Computed values

- (101) surface of α-cristobalite SiO2 with 4.9 Q³ silanols/nm², band of the symmetric C-H stretch of CH3 bonded to Si (3 modes per cell) at the reacting site before the step O-SiMe3* + AlMe2(OiPr) → O-AlMe(OiPr)* + SiMe4 (earlier: SiMe3(NMe2) binds at O-H and loses NMe2 as HNMe2), cell area 1.6 nm²: PBEsol (remark: not checked against measurements) infrared intensity (per cell, field normal to the surface) 1.6 km/mol
- amorphous Si3N4 with 4.3 NH2 and 4.3 NH per nm², etch step (*N)SiF3 + HCl(g) → *NH + SiClF3(g) (HCl breaking the last Si-N back bond; once the site has reacted with 2 HF), at the Si that starts bonded to F at 1.57, F at 1.58, F at 1.59 and N at 1.68 Å, whose 1.68 Å bond breaks, 1.16 nm² cell: RPBE//r2SCAN+rVV10 (remark: r2SCAN+rVV10 missed its lab check on barriers; a higher saddle may lie on the way; a proton is already shared or passed in the adsorbed state; its edge-sharing tetrahedra may be unusually reactive; one patch of a glass that a learned potential made; one site of one small amorphous model; the reference surface relaxed to a lower form; the surface is metastable, as it has a lower form) activation barrier (from the adsorbed state) 3.22 eV
- atomic H on mixed-terminated (Al/Ir) IrAl(110) precovered with 7.8 CH3 species per nm², surface cell area 1.02 nm²: rev-vdW-DF2 net Bader charge on the adsorbate -0.28 e, work function change on adsorption -0.08 eV, highest harmonic wavenumber of the adsorbate 1979 cm-1
- a-InGaO (In:Ga = 2:1), In atom (neighbours O at 2.07, 2.09, 2.16, 2.23, 2.37 and 2.55 Å; nearest metal Ga at 3.20 Å; 3.06 Å from the defect) at interstitial H (charge +1; as a hydroxyl; nearest metals In at 2.5 Å, In at 2.5 Å, In at 2.8 Å, In at 3.0 Å and In at 3.1 Å): LAK on r2SCAN geometries (remark: such values missed their lab check, which had only other elements; a learned potential made the glass; the sign means little, as η is near 1) quadrupole coupling C_Q of ¹¹⁵In 297 MHz, field-gradient asymmetry η 0.90
- thermal ALD of MoSi2 on Mo/Si-terminated tetragonal MoSi2(110) from MoF6, then SiH2I2, doses: 10 Pa for 2 s then 100 Pa for 10 s, with 5 s purges: a mean-field microkinetic model on optB88-vdW//rev-vdW-DF2 (worse than guessing on published processes) (remark: this model missed its lab check; some by-products' volatility is assumed; saturation is unsure, as dense layers rebuild the surface; the window has gaps; a dose's limit may be the assumed depth at some temperatures) highest temperature of the ALD window (scanned from 50 to 400 °C) 400 °C
- the reaction AlH3(N(CH3)3)* → AlH3* + N(CH3)3* on Al/Sc-terminated Al3Sc(111) precovered with 2.5 (MeCp) per nm², 2.03 nm² cell: RPBE//rev-vdW-DF2 (remark: the surface itself rearranges; the layer rearranges into a higher form than its reference, and a lower one may exist; it may split as it lands; may include a further rebuilding of the surface; the reactant is unbound in this method, so this means little) activation barrier from the adsorbed reactant 0.38 eV
- hydroxylated rutile SnO2(110), with 4.7 terminal OH and 4.7 bridging OH per nm², reaction O-H* + SnMe(NMe2)3 → O-SnMe(NMe2)2* + HNMe2 (first ligand exchange), 1.29 nm² cell: r2SCAN+rVV10 (remark: sensitive to the slab's thickness) length of the new Sn-O bond in the product 2.03 Å
- chlorinated (-111)-oriented slab of monoclinic HfO2 with 9.2 × 10¹⁴ chlorine atoms per cm², reaction Hf(NH2)4* → Hf vacancy + Hf(NH2)4(g) at a top Hf atom (originally bonded to 4 O and 3 Cl), 1.31 nm² surface cell: HSE06-D3(BJ)//r2SCAN+rVV10 (remark: not checked against measurements; includes the strain of a crowded layer; may include a rearrangement of the surface) desorption energy of the etch product 4.74 eV
- Zn substituting for Ru at the Σ3 (111)[1-10] symmetric tilt grain boundary in CsCl-type RuAl, areal solute density 3.24 atoms/nm²: LAK + Landauer transport (remark: the same calculation in r2SCAN missed its lab check on pure metals' clean boundaries; may not be converged) specific resistance added to the clean boundary's 0.71 fΩ m², specific resistance 2.24 fΩ m², mean electron reflection probability 75.7 %, Landauer conductance per area 0.3376 ×10¹⁵ S/m²
- the aqueous conversion of [Ce(C10H12N2O8)(H2O)2] (distorted dodecahedral, singlet, ligand bound by 2 amine N and 4 carboxyl O) to [Ce(C10H12N2O8)(H2O)] (pentagonal bipyramidal, singlet, ligand bound by 2 amine N and 4 carboxyl O), balanced by liquid water; ligand, in any protonation state: ethylenediaminetetraacetate: r2SCAN-D4/SMD//B3LYP-D4 with no outer waters (remark: not checked against measurements) standard Gibbs energy change at 25 °C 14.4 kJ/mol
- hafnium (Hf) (P6_3/mmc, No. 194), Mn substitutional: RPBE on r2SCAN geometries (remark: not checked against measurements) solution energy (against bulk Mn) 0.50 eV
- Ca/Si co-substituted wurtzite AlN with cation-site fractions of 16.7% Ca and 16.7% Si, (0001) film, +3% biaxial strain, one Al32Ca8Si8N48 SQS, lowest-barrier unconstrained switching path found, 48 f.u.: r2SCAN (remark: not checked against measurements) switching barrier 56.8 meV per formula unit
- outward diffusion of O at the Pd(111) surface, the most weakly bound atom of an adsorbed layer of 10.1 O atoms/nm² (6 per cell), with the others left on the surface, from its most stable site up to 2.15 Å deep to that on the surface: RPBE on rescaled rev-vdW-DF2 geometries (remark: not checked against measurements; a host atom moved far off its site; metastable, as a structure with a displaced host atom lies lower; the highest saddle may be that of a move along the surface; the saddle leads to a state with another adatom moved) overall barrier (without zero-point energy) 0.64 eV
- ZrO2(-111) (monoclinic, hydroxylated, bridging OH at 4.5 nm⁻²), C atom (bonded to 3 H and Hf) of intact adsorbed Hf(MeCp)2Me(OMe), adsorbate coverage of 0.75 per nm²: PBEsol ΔSCF on r2SCAN+rVV10 geometries (remark: its lab check passed, but had no case like this) core-level C 1s binding energy (from the vacuum level of the adsorbate-free surface, calibrated to one measured line) 287.74 eV
- a-GaZnO (Ga:Zn = 1:5), O atom (bonded to 1 Ga and 2 Zn; 2.56 Å from the defect) at interstitial H (charge +1; as a hydroxyl; nearest metals Zn at 2.6 Å, Zn at 2.6 Å, Zn at 2.7 Å, Zn at 3.1 Å and Ga at 3.4 Å): HSE06 on r2SCAN geometries (remark: such values missed their lab check; a learned potential made the glass; includes a lasting rearrangement of the glass) quadrupole coupling C_Q of ¹⁷O -3.84 MHz
- ZnS:Cd (41.7 cat%), layered hexagonal structure with the layers fixed flat, σ = 0, single SQS configuration, Zn28Cd20S48: PBEsol (remark: not checked against measurements) lattice constant a 4.120 Å, lattice constant c 5.708 Å